## isolated Pd adatom at the A step of stepped Ir(111) (square microfacet)
transition-state theory on RPBE with r2SCAN+rVV10's prefactor results
remark: the same calculation in r2SCAN+rVV10 missed its lab check on barriers; only a scale, as the barrier is under 3 kT
terrace site-to-site jump frequency per path at 400 °C: 9.8e+10 s⁻¹

## stepped Ag(100) surface with a single Au adatom at a close-packed step
transition-state theory on r2SCAN+rVV10 results
remark: this method missed its lab check on barriers
terrace site-to-site jump frequency per path at 25 °C: 42 s⁻¹
terrace site-to-site jump frequency per path at 100 °C: 5900 s⁻¹
terrace site-to-site jump frequency per path at 250 °C: 1.6e+06 s⁻¹
terrace site-to-site jump frequency per path at 400 °C: 3.7e+07 s⁻¹

## isolated Pt adatom at the B-type step (triangular microfacet) on Pd(111)
transition-state theory on PBEsol results
remark: the same calculation in r2SCAN+rVV10 missed its lab check on barriers; the adatom is metastable, as it's lower once it enters or rearranges the surface; the program warned about an electronic state; only a scale, as the barrier is under 3 kT
terrace site-to-site jump frequency per path at 400 °C: 1.3e+11 s⁻¹

## a single Ti adatom at a close-packed step of Pt(100)
transition-state theory on RPBE with r2SCAN+rVV10's prefactor results
remark: the same calculation in r2SCAN+rVV10 missed its lab check on barriers; the adatom is metastable, as it's lower once it enters or rearranges the surface
terrace site-to-site jump frequency per path at 25 °C: 5.4e-10 s⁻¹
terrace site-to-site jump frequency per path at 100 °C: 1.3e-05 s⁻¹
terrace site-to-site jump frequency per path at 250 °C: 1.4 s⁻¹
terrace site-to-site jump frequency per path at 400 °C: 820 s⁻¹